Q: What does r2SCAN meta-GGA give for rhombohedral Cu2Sc3Zn7 (R-3m, #166)?
A: The shear modulus is 53.3 GPa, the Young's modulus is 136 GPa, the Poisson ratio is 0.28, the density is 6.37 g/cm³, the hydrostatic bulk modulus is 100 GPa and the universal anisotropy index is 0.03.

Q: What does r2SCAN meta-GGA give for hexagonal PdS2V (P-6m2, #187)?
A: The shear modulus is 55.5 GPa, the Young's modulus is 144 GPa, the Poisson ratio is 0.30, the density is 5.78 g/cm³, the hydrostatic bulk modulus is 106 GPa and the universal anisotropy index is 2.0.

Task: estimate the r2SCAN meta-GGA result for tetragonal Ge2Ir (I4/mcm, #140).
Answer: shear modulus 57.3 GPa, Young's modulus 155 GPa, Poisson ratio 0.35, density 11.8 g/cm³, hydrostatic bulk modulus 173 GPa and universal anisotropy index 3.5

Task: estimate the r2SCAN meta-GGA result for monoclinic MnNiP2Zr4 (Pm, #6).
Answer: shear modulus 83.4 GPa, Young's modulus 209 GPa, Poisson ratio 0.25, density 6.53 g/cm³, hydrostatic bulk modulus 142 GPa and universal anisotropy index 0.19

Q: What does r2SCAN meta-GGA give for double perovskite GdNbO6Sr2?
A: The shear modulus is 72.8 GPa, the Young's modulus is 187 GPa, the Poisson ratio is 0.28, the density is 6.04 g/cm³, the hydrostatic bulk modulus is 144 GPa and the universal anisotropy index is 0.15.

Task: estimate the r2SCAN meta-GGA result for monoclinic B2CuO6Pb2 (P2_1/c, #14).
Answer: shear modulus 27.1 GPa, Young's modulus 70.6 GPa, Poisson ratio 0.30, density 7.09 g/cm³, hydrostatic bulk modulus 56.9 GPa and universal anisotropy index 0.53
Experimentally, it has a density of 7.172 g/cm³ (X-ray density).

Task: estimate the r2SCAN meta-GGA result for Zn2(TeO3)F2 (Pnma).
Answer: shear modulus 41.2 GPa, Young's modulus 106 GPa, Poisson ratio 0.29, density 5.76 g/cm³, hydrostatic bulk modulus 81.2 GPa and universal anisotropy index 0.14

Task: estimate the r2SCAN meta-GGA result for orthorhombic GaNi4Si (Pmc2_1, #26).
Answer: shear modulus 81.8 GPa, Young's modulus 216 GPa, Poisson ratio 0.32, density 8.36 g/cm³, hydrostatic bulk modulus 201 GPa and universal anisotropy index 0.28

Q: What does r²SCAN+rVV10 give for orthorhombic CsEuSe3Zn (Cmcm, #63)?
A: The shear modulus is 15.0 GPa, the Young's modulus is 37.5 GPa, the Poisson ratio is 0.25, the density is 5.28 g/cm³, the hydrostatic bulk modulus is 24.1 GPa and the universal anisotropy index is 1.3.

Task: estimate the r²SCAN+rVV10 result for rhombohedral AuBa2Cu (R3m, #160).
Answer: shear modulus 8.0 GPa, Young's modulus 21.1 GPa, Poisson ratio 0.33, density 5.96 g/cm³, hydrostatic bulk modulus 18.8 GPa and universal anisotropy index 2.8

Q: What does r2SCAN meta-GGA give for orthorhombic AgLa2Mg4Pt (Amm2, #38)?
A: The shear modulus is 26.2 GPa, the Young's modulus is 67.9 GPa, the Poisson ratio is 0.29, the density is 5.77 g/cm³, the hydrostatic bulk modulus is 54.6 GPa and the universal anisotropy index is 1.0.

Q: What does r2SCAN meta-GGA give for orthorhombic In6Sc5Y (Immm, #71)?
A: The shear modulus is 37.0 GPa, the Young's modulus is 94.1 GPa, the Poisson ratio is 0.27, the density is 6.03 g/cm³, the hydrostatic bulk modulus is 69.1 GPa and the universal anisotropy index is 1.4.

Task: estimate the r2SCAN meta-GGA result for orthorhombic AlNb (Cmmm, #65).
Answer: shear modulus 75.2 GPa, Young's modulus 194 GPa, Poisson ratio 0.29, density 5.97 g/cm³, hydrostatic bulk modulus 154 GPa and universal anisotropy index 2.5

Task: estimate the r2SCAN meta-GGA result for orthorhombic Ag5Ge (Cmmm, #65).
Answer: shear modulus 22.2 GPa, Young's modulus 61.9 GPa, Poisson ratio 0.40, density 9.78 g/cm³, hydrostatic bulk modulus 98.5 GPa and universal anisotropy index 2.7

Task: estimate the r2SCAN meta-GGA result for rhombohedral BPPd6 (R-3, #148).
Answer: shear modulus 32.8 GPa, Young's modulus 92.1 GPa, Poisson ratio 0.40, density 9.80 g/cm³, hydrostatic bulk modulus 160 GPa and universal anisotropy index 2.2

Task: estimate the r2SCAN meta-GGA result for triclinic AgCuF8Sr2 (P-1, #2).
Answer: shear modulus 25.5 GPa, Young's modulus 65.2 GPa, Poisson ratio 0.28, density 4.57 g/cm³, hydrostatic bulk modulus 47.6 GPa and universal anisotropy index 0.69